DFT results

r2SCAN+rVV10 run on L12 Pt3Sn (Pm-3m), (221) surface finished: surface energy σ = 1.90 J/m²
r²SCAN run on Ni2KAs2 (No. 12), (001) slab, spin-restricted finished: surface energy σ = 0.38 J/m²